Calculated properties

crystal, symmetry, functional, remark, electron effective mass [mₑ]
BiSbIn2O6, R3, BEEF-vdW, -, 1.71
Ge2 H6 K1 Na1, "Pm, No. 6", r²SCAN, -, 0.39
CsAlS2, C2/c, PBEsol, -, 0.32
InAl4N5, R-3m, PBEsol, -, 0.48
AgCuPbSiTe4, I-4, HSE06, -, 0.88
C2 Si1 Zr1, "P3m1, No. 156", SOGGA11, -, 0.28
RbK2OCl, P4/mbm, r²SCAN, -, 0.42
Ba1 In4 O8 Sr1, "Pm, No. 6", HSE06, -, 0.32
Cd3ZnTeS3, Pmm2, TASK, -, 0.19
BaTiAs2S8, P-3, PBEsol, -, 0.82
C6 Si5 Ti1, "P3m1, No. 156", PBEsol, -, 1.20
NaRuF6, R-3, HISS, doubtful: it relaxed to a cell whose proportions differ from the given one's by over 8%, 6.82